DFT results

Crystal & Symmetry & Case & Functional & Remark & Result & expt. \\
\hline
GeSiO4 & #65 & [100] axis strained by +2%, remaining dimensions unchanged & HSE06@PBE & - & calculated band gap E_g 4.43 eV & - \\
Cs2HgPBr6 & #123 & - & SevenNet-l3i5 (machine-learned potential) & - & minimum optical phonon frequency ω_min at the Γ point (imaginary modes negative) -221.2 cm-1 & - \\
rock-salt TiC & Fm-3m & -1% uniaxial strain along [001] & PBE & - & minimum optical phonon frequency ω_min at the Γ point (imaginary modes negative) 511.0 cm-1 & - \\
CuIn4 & #139 & - & PBE & - & incompressibility 41 GPa & - \\
magnesium metasilicate (MgSiO3) & #12 & - & revPBE+D3(BJ) & - & calculated minimum vertical band gap 4.940 eV & MgSiO3 (enstatite, Pbca): band gap 8.8 eV (300 K, normal-incidence specular reflectance) \\
VMoS2Se2 & #187 & biaxially strained by +1.6% in the (0001) plane & PBE+D3(BJ) & - & net magnetization 0.15 μ_B/atom & - \\
Ge2SiN4 & Imma & -2% biaxial strain in the (001) plane & SevenNet-0+D3(BJ) (machine-learned potential) & - & strain energy per atom 8.794 meV per atom; ⟨σ_∥⟩ (tension positive) -7.697 GPa & - \\
CuIn & #123 & initial space group Cmmm & PBE+D3(BJ) & doubtful & mean magnitude of the group velocity on the Fermi surface 10.64 10⁵ m/s & - \\